Simulation summary

Task: estimate the AM05 result for CrMoO6 (P21/m) (-1.5% biaxial strain in the (001) plane).
Answer: harmonic mean of the directional hole effective masses 1.751 m0

Q: What does GGA-PBE give for ZrSiC2 (P6_3mc)?
A: The harmonic mean of the directional hole effective masses is 0.230 m0.

Task: estimate the GGA-PBE result for cubic strontium titanate (Pm-3m) (-4.5% biaxial strain in the (111) plane).
Answer: harmonic mean of the directional hole effective masses 1.131 m0, total energy per atom referenced to zero strain 60.42 meV/atom and direction-averaged in-plane stress σ_ip (positive for tension) -18.54 GPa

Q: What does TASK give for LuTlPI (R3m)?
A: The harmonic mean of the directional hole effective masses is 0.526 m0.

Q: What does GGA-PBE give for alpha-silicon nitride (+3% shear strain between [1-100] and [0001]) (remark: doubtful)?
A: The harmonic mean of the directional hole effective masses is 1.418 m0.

Q: What does GGA-PBE give for ordered Sn0.5Si0.5O2 (C2) (+2% uniaxial strain along [001]) (remark: doubtful)?
A: The harmonic mean of the directional hole effective masses is 6.223 m0.

Task: estimate the r²SCAN result for SnMgSeTe (P3m1).
Answer: harmonic mean of the directional hole effective masses 0.174 m0

Task: estimate the r2SCAN+D3(BJ) result for AlB6N7 (Fmm2) (at 1 GPa).
Answer: harmonic mean of the directional hole effective masses 1.138 m0

Q: What does AM05+U give for MgCo2O3 (P3m1) (remark: doubtful)?
A: The harmonic mean of the directional hole effective masses is 0.825 m0.

Task: estimate the r²SCAN result for GaSc5N6 (Amm2) (-1.5% biaxial strain in the (001) plane, other dimensions held).
Answer: harmonic mean of the directional hole effective masses 0.387 m0, total energy per atom referenced to zero strain 8.170 meV/atom and direction-averaged in-plane stress σ_ip (positive for tension) -6.356 GPa

Task: estimate the rev-vdW-DF2 result for In3AlP4 (Pm).
Answer: harmonic mean of the directional hole effective masses 0.219 m0

Q: What does GGA-PBE give for LiBiSn2O6 (R3)?
A: The harmonic mean of the directional hole effective masses is 1.698 m0.